Computed values

- TcFeAl2 in Fm-3m: r²SCAN largest atomic moment 2.33 μB, magnetisation 0.00 T, size of the spin polarisation at Fermi level 0.00 %, lead of parallel spins over the best other order -32 meV per magnetic atom
- Pt5 Ta1 Zn1 in P4/mmm, neutral platinum vacancy: GGA-PBEsol change of the net moment by a vacancy 0.00 μB
- Ni1 Pt3 in P-1: r²SCAN bulk modulus 242 GPa
- K1 O3 W1 in P63/mmc, (10-10) face: r²SCAN surface energy 1.15 J/m2
- Mo2 O15 W3 in P21/m: r2SCAN+rVV10 magnetic moment 0.00 μB/atom
- Cs1 S3 W1 in C2/m, (011) face: r2SCAN+rVV10 surface energy 0.24 J/m2
- Al8 Cl8 O7 in Pmm2: derived from HSE06, and from the study of self-trapping (r2SCAN+rVV10, with the carrier's self-interaction removed) calculated band gap less the depth of the self-trapped hole's level 1.28 eV
- Ge3 Rh5 in Pbam, (210) face: r²SCAN surface energy 1.74 J/m2
- Mg1 N4 Ta2 in Fd-3m: HSEsol volume 11.9 Å³/atom
- Ge1 Pb1 Sn1 Y1 in Cmcm, (081) face: DFT-LDA work function 4.23 eV
- P1 V2 in Pnma, (112) face: r²SCAN work function 4.23 eV
- Pt3Te5Se in P31m: r2SCAN+rVV10 volume 24.3 Å³/atom